Ru(11-20) surface of hcp Ru with one chemisorbed H atom per cell (surface cell area 80 Å²) was studied in r²SCAN, where its average Ru–H bond length between deposited atoms and the substrate equals 1.79 angstrom.